Simulation summary

Task: estimate the r2SCAN result for a Zn atom (bonded to 4 O; to 5 O without the defect; 3.98 Å from the defect) at an O vacancy holding one H (charge +1; as H on metal; the missing O was bonded to 1 Ga and 2 Zn; nearest metals Ga at 1.7 Å, Zn at 1.8 Å, Zn at 2.4 Å, Zn at 3.3 Å and Zn at 3.4 Å) in low-density amorphous InGaZnO4 (5.53 g/cm³) (remark: not checked against measurements; a learned potential made the glass; without the cell's charged background, about 0.2 eV higher per unit of positive charge; with the core hole its sign may differ).
Answer: initial-state contribution to the Zn 1s binding energy shift from the average over Zn atoms in the defect-free film 0.27 eV and initial-state ΔBE(Zn 1s) vs. the same atom without the defect 0.16 eV